{"formula": "AuCu5Ga2", "sg": "I4/mmm", "xc": "RPA@r2SCAN", "remark": "doubtful: the cell and its end members may not have kept one structure", "mixing enthalpy with respect to Pm-3m Cu3Ga and Pm-3m Au3Ga [meV per atom]": 19.43}
{"formula": "YAg2Al3", "sg": "P6/mmm", "xc": "HSE06", "atomic volume [Å³ per atom]": 18.8}